Computed values

Compound & Symmetry & System & Theory & Remark & Result \\
\hline
Au-Cu compound Au$_{4}$Cu & I4/mmm & (110) surface, 8.1 Å film & DFT-PBEsol & - & density of states within about 0.2 eV of the Fermi energy 0.315 states/eV per atom \\
Pd-Sn compound Pd$_{2}$Sn$_{3}$ & P6$_{3}$/mmc & (0001) surface, 6.5 Å film & DFT-HSE06 & - & density of states within about 0.2 eV of the Fermi energy 0.431 states/eV per atom \\
Ti2Al & Pnma & (100) surface, 10.2 Å film & DFT-PBEsol & - & density of states within about 0.2 eV of the Fermi energy 1.133 states/eV per atom \\
IrCuB & Fdd2 & (010) surface, 9.9 Å film & MS-PBEl & - & density of states within about 0.2 eV of the Fermi energy 0.293 states/eV per atom \\
Ta2AuAl & P4mm & (110) surface, 10.1 Å film & DFT-HSE06 & - & density of states within about 0.2 eV of the Fermi energy 0.427 states/eV per atom \\
Sr$_{3}$InO (strontium indium oxide) & P6$_{3}$/mmc & (10$\bar{1}$0) surface, 12.6 Å film & DFT-r2SCAN & - & density of states within about 0.2 eV of the Fermi energy 0.739 states/eV per atom \\
Ir-Al compound Ir$_{5}$Al$_{6}$ & Immm & (001) surface, 19.0 Å film & DFT-HSE06 & - & density of states within about 0.2 eV of the Fermi energy 0.220 states/eV per atom \\
Fe-Ni compound Fe$_{3}$Ni & R$\bar{3}$m & (0001) surface, 5.7 Å film & HISS & - & density of states within about 0.2 eV of the Fermi energy 0.100 states/eV per atom; spin polarisation in the vicinity of the Fermi level 65.36 %; maximum site-projected spin moment 3.336 μ_B \\
Ge$_{2}$Pt$_{2}$Sm & No. 129 & (100) surface plane, 4.3 Å thick layer & PBEsol+SOC & - & density of states within about 0.2 eV of the Fermi energy 2.384 states/eV per atom; maximum site-projected spin moment 5.433 μ_B; maximum absolute local orbital moment 2.022 μ_B \\
Ce-Ru-Sn compound CeRuSn & C2/m & - & MGGAC & doubtful: the average over energy may be far from the value at the Fermi level itself, and can even change the other way & density of states within about 0.2 eV of the Fermi energy 0.862 states/eV per atom \\
Sr-Mg-Ga compound SrMg$_{4}$Ga$_{2}$ & Cmmm & (100) surface, 9.0 Å film & HISS & doubtful & density of states within about 0.2 eV of the Fermi energy 0.379 states/eV per atom \\
Hf4MnRh3 & P4/mmm & (110) surface, 11.4 Å film & DFT-PBEsol & - & density of states within about 0.2 eV of the Fermi energy 0.728 states/eV per atom \\